First-principles data

Formula	Symmetry	System	Functional	Bader charge of the As atom (defect charge +1) [e]	Bader charge of the As atom (defect charge -1) [e]
gallium aluminum phosphide (GaAl<sub>3</sub>P<sub>4</sub>)	P-43m	arsenic at an interstitial site, chemically ordered alloy	r²SCAN	-0.20	-1.29